| Compound | Case | Method | Remark | Energy of the heaped or upright form less the flat-lying form [eV] |
|---|---|---|---|---|
| 4-atom Rh cluster on TiN(111) capped by 1 ML O occupying the N sites of the following layer | prior to any reaction with the substrate | r²SCAN+rVV10 | this method missed its lab check; rests on an intact structure that is metastable against reacting with the surface; its magnetic state differs between methods; an idealized termination | -0.20 |